First-principles data

With DFT (r2SCAN), we obtain for a substitutional iridium impurity at the vanadium site in divanadium nitride (space group #162) (Δμ_i ≤ 0 and vacancy E_f ≥ 0 as the only bounds on the rich limits, no limits from other compounds) (remark: not checked against measurements) a dissolution energy of Ir from bulk Ir (V-rich) of 2.79 eV and a dissolution energy of Ir from bulk Ir (N-rich) of 1.14 eV.

With RPBE on r²SCAN geometries, we obtain for a substitutional cadmium impurity at the zirconium site in zirconium disilicide (space group #63) (Δμ_i ≤ 0 and vacancy E_f ≥ 0 as the only bounds on the rich limits, no limits from other compounds) (remark: not checked against measurements) a dissolution energy of Cd from bulk Cd (Zr-rich) of 4.31 eV and a dissolution energy of Cd from bulk Cd (Si-rich) of 2.65 eV.

With PBEsol on r²SCAN geometries, we obtain for a substitutional indium impurity at the nitrogen site in N5 Ta4 (space group #87) (most favorable crystallographically distinct site, rich conditions limited only by the pure elements or spontaneous vacancies, no other intermetallics or compounds included) (remark: not checked against measurements) a dissolution energy of In from bulk In (Ta-rich) of 3.82 eV and a dissolution energy of In from bulk In (N-rich) of 6.09 eV.

Calculations on one N2 molecule in InGaZnO4 in the amorphous state (min.-energy site, 1 cell, d(center–nearest atom) = 2.06 Å in pristine glass, min. contact d(N···Zn) = 2.29 Å) with PBE0-D3(BJ) on r²SCAN+rVV10 geometries (remark: not checked against measurements; a learned potential made the glass; bonds of the glass change) yield an E_sol (vs. free gas, < 0 if bound) of 1.68 eV.

Calculations on an extra Au atom in amorphous Al2O3 (charge 0, mean over cells' lowest sites) with DFT (r2SCAN) (remark: not checked against measurements; a learned potential made the glass) yield an E_sol (ref. bulk Au) of 2.89 eV and a solution energy referenced to the isolated Au atom of -0.54 eV.

With RPBE on rescaled r²SCAN geometries, we obtain for F bound to the C vacancy in molybdenum monocarbide (space group #187) (6 Mo and 8 C around the F atom, energy to form the vacancy counted, F2 gas as the F source, removed C placed in a pure C reservoir) (remark: not checked against measurements) a dissolution energy neglecting zero-point vibrations of 0.07 eV and a heat of solution with the ZPE correction calculated in r2SCAN of 0.11 eV.

With PBEsol on r²SCAN geometries, we obtain for a substitutional lanthanum impurity at the ruthenium site in Al3 Ru2 (space group #139) (remark: not checked against measurements) a solution energy of La relative to bulk La and bulk Ru of 4.13 eV.

With optB86b-vdW on r²SCAN geometries, we obtain for a substitutional gold impurity at the carbon site in tantalum hemicarbide (space group #164) (Δμ_i ≤ 0 and vacancy E_f ≥ 0 as the only bounds on the rich limits, no limits from other compounds) (remark: not checked against measurements) a dissolution energy of Au from bulk Au (Ta-rich) of 5.96 eV and a dissolution energy of Au from bulk Au (C-rich) of 7.95 eV.